Within HISS + one-dimensional multiphonon theory with HSE06 coupling, a substitutional chromium impurity at the tin site (Cr_Sn) in rutile tin dioxide (P4_2/mnm, #136) (overall spin moment 2 μB when the defect charge is 0, 3 μB when it is -1) (remark: other routes probably dominate; such values missed their lab check badly, and real capture can be far faster) is found to have an electron capture cross section by direct multiphonon emission at 300 K for the defect in charge state 0 of 2.8e-22 cm² and a direct multiphonon hole capture cross-section at 300 K, charge state -1 of 2.8e-15 cm².
A Si atom (bonded to 1 N at 1.78 Å and 3 C at 1.91 to 1.94 Å; bonded to the added N; 1.3 Å into the 4H-SiC from the interface at the C face (000-1) of 4H-SiC) at a C dangling bond (backed by three Si) with N in place of the C (charge 0; 0.9 Å into the 4H-SiC from the interface at the C face (000-1) of 4H-SiC) in a stack of SiO2 on the polar faces of 4H-SiC was studied in PBEsol ΔSCF on HSE06 geometries (remark: atoms' shifts narrowly missed their lab check; one small model of the interface; the frozen core made Si's shifts 12% too large in test molecules), where its E_B(Si 2p, with defect) − E_B(Si 2p, same atom without defect) equals 0.42 eV, its initial-state contribution to the Si 2p core-level shift relative to the same atom without the defect equals 0.38 eV and its final-state contribution to the Si 2p core-level shift relative to the same atom without the defect equals 0.04 eV.
Within harmonic transition-state theory on RPBE//rev-vdW-DF2, the formation of Mo(CO)4* and CO* from Mo(CO)5* on the Mo/N-terminated (001) facet of β-phase Mo2N (remark: only an estimate, as no saddle converged) is found to have a log10 k_fwd (s⁻¹) at 200 °C of 8.9, a log10 k_fwd (s⁻¹) at 300 °C of 9.6 and a log10 k_fwd (s⁻¹) at 400 °C of 10.0.
Within DFT-r2SCAN, vacancy-assisted tungsten migration in trimolybdenum silicide (Mo3Si) (Pm-3n, #223) (substituting for Mo, as a complex with a vacant Mo site) (remark: not checked against measurements) is found to have a solute–vacancy binding energy (positive = attractive) of 0.03 eV.